Computed values

## α-AlF3(01-12) at its sixfold site, ligand transfer F* + BCl3 → Cl* + BFCl2, which hands Cl to a top Al atom (originally bonded to 6 F; already with 1 Cl in place of as many F), 1.92 nm² cell
r2SCAN+rVV10 results
remark: the ligand ends on another atom
Cl-Al distance in the product between the atoms that were meant to bond: 4.60 Å